{"formula": "silicon (100)-(2×1) with a single iodine on each dimer atom", "case": "etch step (*Si)2(*SiI)SiI + HI(g) → (*Si)2SiI2 + *SiHI (HI breaking the Si-Si dimer bond), 1.18 nm² cell", "xc": "transition-state theory on HSE06-D3(BJ)//r2SCAN+rVV10", "remark": "r2SCAN+rVV10 missed its lab check on barriers; a lower path may exist; includes the strain of a crowded layer", "log10 of the rate in s⁻¹ at which a free site reacts over the barrier with the gas at 1 Torr, 25 °C": -33.0, "log10 of the rate in s⁻¹ at which a free site reacts over the barrier with the gas at 1 Torr, 250 °C": -18.1, "log10 of the rate in s⁻¹ at which a free site reacts over the barrier with the gas at 1 Torr, 600 °C": -10.1, "lg(k/s⁻¹) at 25 °C, reactant already adsorbed": -27.9, "lg(k/s⁻¹) at 250 °C, reactant already adsorbed": -11.2, "lg(k/s⁻¹) at 600 °C, reactant already adsorbed": -2.3}
{"formula": "Si0.5Ge0.5(100)-(2×1), with one H on each dimer atom", "case": "etch step (*Si)2(*SiH)Ge(OH) + H2O(g) → (*Si)(*SiH)Ge(OH)2 + *SiH (H2O breaking the Ge-Si back bond), at the Ge that starts bonded to O at 1.81, Si at 2.40, Si at 2.42 and Si at 2.46 Å, whose 2.42 Å bond breaks, 1.22 nm² cell", "xc": "transition-state theory on rev-vdW-DF2//r2SCAN+rVV10", "remark": "r2SCAN+rVV10 missed its lab check on barriers; one random arrangement of the alloy", "log base 10 of the number of barrier crossings per second per open site from the gas at 25 °C and 1 Torr": -18.3, "log base 10 of the number of barrier crossings per second per open site from the gas at 250 °C and 1 Torr": -9.7, "log base 10 of the number of barrier crossings per second per open site from the gas at 600 °C and 1 Torr": -5.0, "log10 of the rate constant in s⁻¹ for passage from the adsorbed state through the TS at 25 °C": -15.4, "log10 of the rate constant in s⁻¹ for passage from the adsorbed state through the TS at 250 °C": -4.0, "log10 of the rate constant in s⁻¹ for passage from the adsorbed state through the TS at 600 °C": 2.0}
{"formula": "α-cristobalite SiO2(101) surface with 4.9 single silanol groups/nm²", "case": "reaction O-Si(OEt)3* + H → O-Si(OEt)2(OCHMe)* + H2 (hydrogen abstraction by a radical; following O-H* + Si(OEt)4 → O-Si(OEt)3* + EtOH; the grafted Si is bonded to one O of the surface), 1.63 nm² cell", "xc": "transition-state theory on HSE06-D3(BJ)//r2SCAN+rVV10 with a ωB97M-V cluster correction", "remark": "not checked against measurements", "decadic logarithm of the rate of passage over the barrier (s⁻¹ per empty site) starting from gas at 1 Torr and 100 °C": 1.9, "decadic logarithm of the rate of passage over the barrier (s⁻¹ per empty site) starting from gas at 1 Torr and 200 °C": 2.7, "decadic logarithm of the rate of passage over the barrier (s⁻¹ per empty site) starting from gas at 1 Torr and 300 °C": 3.3, "decadic logarithm of the rate of passage over the barrier (s⁻¹ per empty site) starting from gas at 1 Torr and 400 °C": 3.7}
{"formula": "H-covered Ge(110) surface, apart from the reacting sites", "case": "reaction SiH3CH3(g) → SiH2CH3* + H* (dissociative adsorption) at two bonded surface atoms (bare Ge and bare Ge), 1.36 nm² cell", "xc": "transition-state theory on HSE06-D3(BJ)//r2SCAN+rVV10 with a ωB97M-V cluster correction", "remark": "r2SCAN+rVV10 missed its lab check on barriers", "decadic logarithm of the rate per available site in 1/s, from the gas phase over the barrier, at 1 Torr and 300 °C": -2.2, "decadic logarithm of the rate per available site in 1/s, from the gas phase over the barrier, at 1 Torr and 400 °C": -1.6, "decadic logarithm of the rate per available site in 1/s, from the gas phase over the barrier, at 1 Torr and 500 °C": -1.1, "common logarithm of the rate constant in s⁻¹ for the adsorbed reactant to cross the barrier at 300 °C": 4.4, "common logarithm of the rate constant in s⁻¹ for the adsorbed reactant to cross the barrier at 400 °C": 5.5, "common logarithm of the rate constant in s⁻¹ for the adsorbed reactant to cross the barrier at 500 °C": 6.4}
{"formula": "β-Si3N4(0001) with 6.0 NH2 and 6.0 NH per nm²", "case": "reaction N-MoCl4* + N2H4 → N-MoCl3(NHNH2)* + HCl (co-reactant's ligand exchange; following N-H* + MoCl5 → N-MoCl4* + HCl; the grafted Mo is bonded to one N of the surface; one surface proton has also moved), 1.50 nm² cell", "xc": "transition-state theory on HSE06-D3(BJ)//r2SCAN+rVV10", "remark": "r2SCAN+rVV10 missed its lab check on barriers; a lower path may exist; the products lie above the transition state; the saddle may be that of another motion", "decadic logarithm of the rate per available site in 1/s, from the gas phase over the barrier, at 1 Torr and 100 °C": -1.1, "decadic logarithm of the rate per available site in 1/s, from the gas phase over the barrier, at 1 Torr and 200 °C": -0.5, "decadic logarithm of the rate per available site in 1/s, from the gas phase over the barrier, at 1 Torr and 300 °C": 0.0, "decadic logarithm of the rate per available site in 1/s, from the gas phase over the barrier, at 1 Torr and 400 °C": 0.3, "common logarithm of the rate constant in s⁻¹ for the adsorbed reactant to cross the barrier at 100 °C": -0.9, "common logarithm of the rate constant in s⁻¹ for the adsorbed reactant to cross the barrier at 200 °C": 2.1}
{"formula": "stepped 4H-SiC(000-1) surface with bilayer steps, H-terminated except at the reaction site", "case": "reaction C2H2(g) → C2H2* (addition to dangling bonds; one C atom bonds to each site) at two neighbouring atoms of a step's edge (bare Si and bare Si), 2.62 nm² cell", "xc": "transition-state theory on ωB97M-V//r2SCAN+rVV10", "remark": "r2SCAN+rVV10 missed its lab check on barriers; a spin crossing wasn't calculated; a structure isn't fully relaxed; its electronic state is in doubt", "decadic logarithm of the rate per available site in 1/s, from the gas phase over the barrier, at 1 Torr and 1100 °C": 4.2, "decadic logarithm of the rate per available site in 1/s, from the gas phase over the barrier, at 1 Torr and 1350 °C": 4.3, "decadic logarithm of the rate per available site in 1/s, from the gas phase over the barrier, at 1 Torr and 1600 °C": 4.3, "log10 k (s⁻¹) for barrier crossing starting from an intermediate, 1100 °C": 12.4, "log10 k (s⁻¹) for barrier crossing starting from an intermediate, 1350 °C": 12.6, "log10 k (s⁻¹) for barrier crossing starting from an intermediate, 1600 °C": 12.7}
{"formula": "pristine GaN(10-10)", "case": "etch step CH3Cl(g) → CH3 (on 1 N) + Cl (on 1 Ga) (CH3Cl breaking its C-Cl bond), 0.99 nm² cell", "xc": "transition-state theory on rev-vdW-DF2//r2SCAN+rVV10", "remark": "not checked against measurements", "log base 10 of the number of barrier crossings per second per open site from the gas at 250 °C and 1 Torr": -4.1, "log base 10 of the number of barrier crossings per second per open site from the gas at 600 °C and 1 Torr": -1.5, "log10 of the rate constant in s⁻¹ for passage from the adsorbed state through the TS at 25 °C": -10.0, "log10 of the rate constant in s⁻¹ for passage from the adsorbed state through the TS at 250 °C": -0.6, "log10 of the rate constant in s⁻¹ for passage from the adsorbed state through the TS at 600 °C": 4.4}
{"formula": "TiN(111), with a full layer of O in the places of the next N, and H on one O in three", "case": "etch step *Ti + *OH + HF(g) → *Ti-F + H2O(g) (HF turning OH into H2O), 0.93 nm² cell", "xc": "transition-state theory on rev-vdW-DF2//r2SCAN+rVV10", "remark": "not checked against measurements", "log10 of the rate in s⁻¹ at which a free site reacts over the barrier with the gas at 1 Torr, 25 °C": -19.9, "log10 of the rate in s⁻¹ at which a free site reacts over the barrier with the gas at 1 Torr, 250 °C": -10.1, "log10 of the rate in s⁻¹ at which a free site reacts over the barrier with the gas at 1 Torr, 600 °C": -4.9, "lg(k/s⁻¹) at 25 °C, reactant already adsorbed": -19.8, "lg(k/s⁻¹) at 250 °C, reactant already adsorbed": -5.8, "lg(k/s⁻¹) at 600 °C, reactant already adsorbed": 1.6}
{"formula": "hydroxylated monoclinic HfO2(-111), with 2.3 terminal OH and 2.3 bridging OH per nm²", "case": "reaction O-H* + SiH3(NSi2H6) → O-SiH3* + disilazane (first ligand exchange), 1.31 nm² cell", "xc": "transition-state theory on RPBE//r2SCAN+rVV10", "remark": "r2SCAN+rVV10 missed its lab check on barriers; other bonds change too; the products lie above the transition state", "decadic logarithm of the rate per available site in 1/s, from the gas phase over the barrier, at 1 Torr and 200 °C": -9.1, "decadic logarithm of the rate per available site in 1/s, from the gas phase over the barrier, at 1 Torr and 300 °C": -7.7, "decadic logarithm of the rate per available site in 1/s, from the gas phase over the barrier, at 1 Torr and 400 °C": -6.7}